Computed values

formula	symmetry	method	volume per atom [Å³ per atom]
Co3Fe2Ga	C2/m	DFT-PBEsol	11.1
Ir3Mn	Pm-3m	MACE-MPA-0 (machine-learned potential)	14.1